Computed values

Calculations on Zr3As2O3 (Cmcm, orthorhombic) with DFT (r2SCAN) yield a theoretical bandgap of 0.47 eV. With hybrid DFT (HSE06), we obtain for PtGeTe (Pmn2_1, orthorhombic) a theoretical bandgap of 0.00 eV. Calculations on ScLaAl2Si2 (P-3m1, trigonal) with hybrid DFT (HSE06) yield a theoretical bandgap of 0.00 eV. With HSEsol, we obtain for ScInW2N6 (Pm, monoclinic) (-1% equibiaxial strain in (100)) a theoretical bandgap of 2.41 eV. With hybrid DFT (HSE06), we obtain for Hf2CSn MAX phase (+2.25% [1-100]/[0001] shear strain) a theoretical bandgap of 0.00 eV. Calculations on TlGaSSe (R3m) with rVV10 yield a theoretical bandgap of 0.00 eV. Calculations on Cu2ScAlO4 (R-3m) (1 + 1 superlattice) with SCAN yield a theoretical bandgap of 2.18 eV. Calculations on KRb3Pd2H4 (Amm2, orthorhombic) with DFT (LDA) yield a theoretical bandgap of 0.86 eV. With DFT (r2SCAN), we obtain for NaSe (P-1, triclinic) a theoretical bandgap of 1.35 eV. Calculations on InAl2P3 (Imm2, orthorhombic) (-1.2% equibiaxial strain in (001)) with hybrid DFT (HSE06) yield a theoretical bandgap of 2.15 eV. Calculations on TaSn (I4/mmm, tetragonal) (lattice fixed to that of VSn) with HISS yield a theoretical bandgap of 0.00 eV. With HSE12, we obtain for Mg2SeTe (R3m, rhombohedral) (-3.6% biaxial strain in (0001), no Poisson relaxation) a theoretical bandgap of 2.93 eV. Calculations on La3AuIn2 (P4/mmm, tetragonal) with hybrid DFT (HSE06) yield a theoretical bandgap of 0.00 eV. With DFT (r2SCAN), we obtain for YScAl2N4 (C2/m, monoclinic) a theoretical bandgap of 1.23 eV. Calculations on RuRhInSn (F-43m, cubic) with hybrid DFT (HSE06) yield a theoretical bandgap of 0.00 eV. With rVV10, we obtain for Sc4Se3SCl4 (Fmm2, orthorhombic) (+2% biaxial strain in (001), no Poisson relaxation) a theoretical bandgap of 1.48 eV.